Task: estimate the DFT-r2SCAN result for orthorhombic Ba₄InReO₈ (space group Cmmm, #65).
Answer: m_h* along b 7.5 m₀, hole effective mass along the a axis 12 m₀ and hole effective mass along c 12 m₀

Task: estimate the r2SCAN+rVV10 result for orthorhombic RbMnAuTe₂ (space group Cmme, #67).
Answer: hole effective mass along the a axis 0.59 m₀, m_h* along b 1.2 m₀ and hole effective mass along c 1.6 m₀

Q: What does DFT-r2SCAN give for monoclinic Ca₃Ga₂N₄ (space group C2/c, #15)?
A: The hole eff. mass (4° from c) is 0.39 m₀, the hole mass 4° off the bc-plane normal is 1.6 m₀ and the m_h* along b is 1.9 m₀.

Task: estimate the r2SCAN+rVV10 result for monoclinic Rb₃HoY₂Te₆ (space group C2/m, #12).
Answer: m_h* along b 0.38 m₀, hole effective mass along the a axis 0.38 m₀ and hole effective mass perpendicular to the ab plane 2.6 m₀

Q: What does DFT-r2SCAN give for monoclinic Li₂CuHgF₈ (space group C2/m, #12)?
A: The m_h* along b is 0.84 m₀, the hole effective mass along c is 8.2 m₀ and the hole effective mass perpendicular to the bc plane is 30 m₀.

Task: estimate the DFT-r2SCAN result for trigonal NdYCu₂O₄ (space group P3̄m1, #164).
Answer: basal-plane hole effective mass 3.6 m₀ and hole effective mass along c 4.6 m₀

Task: estimate the DFT-r2SCAN result for hexagonal LaF₃ (space group P6₃/mmc, #194).
Answer: basal-plane hole effective mass 6.3 m₀ and hole effective mass along c 0.55 m₀

Task: estimate the r2SCAN+rVV10 result for monoclinic CsLa₃CCl₆ (space group C2/m, #12).
Answer: valence-band hole effective mass at an angle of 21° to a 0.18 m₀ and hole effective mass at 21° from the normal to the ab plane 0.30 m₀

Task: estimate the r2SCAN+rVV10 result for triclinic Cs₂Cu₂Sb₂Se₅ (space group P1̄, #2).
Answer: hole effective mass along the a axis 0.48 m₀ and hole eff. mass (5° from c) 28 m₀

Task: estimate the r2SCAN+U result for rhombohedral Li₂NiCoF₆ (space group R3, #146).
Answer: basal-plane hole effective mass 16 m₀ and hole effective mass along c 14 m₀

Q: What does r2SCAN+U give for MnP2O7 (space group P-1)?
A: The hole eff. mass (8° from c) is 2.6 m₀, the hole effective mass at 28° from [11̄0] is 7.8 m₀ and the hole mass 28° off the bc-plane normal is 8.8 m₀.

Task: estimate the DFT-r2SCAN result for monoclinic BaVF₇ (space group P2₁/m, #11).
Answer: m_h* along b 5.7 m₀, hole effective mass at 10° from [101̄] 12 m₀ and hole mass 24° off the bc-plane normal 18 m₀

Task: estimate the DFT-r2SCAN result for monoclinic AgHfSi₂O₇ (space group C2, #5).
Answer: hole effective mass along [101] 4.0 m₀, m_h* along b 4.1 m₀ and hole effective mass at 20° from [101̄] 16 m₀

Q: What does DFT-r2SCAN give for SrAg2Se2 (space group I4/mmm)?
A: The basal-plane hole effective mass is 1.2 m₀ and the hole effective mass along c is 0.81 m₀.

Task: estimate the DFT-r2SCAN result for strontiohurlbutite (SrBe₂(PO₄)₂).
Answer: hole effective mass at 11° from [101̄] 16 m₀, m_h* along b 32 m₀ and hole effective mass at 8° from [101] 34 m₀

Q: What does r2SCAN+rVV10 give for RbPtPaS3 (space group Cmcm)?
A: The hole effective mass along the a axis is 0.59 m₀, the hole effective mass along c is 3.8 m₀ and the m_h* along b is 33 m₀.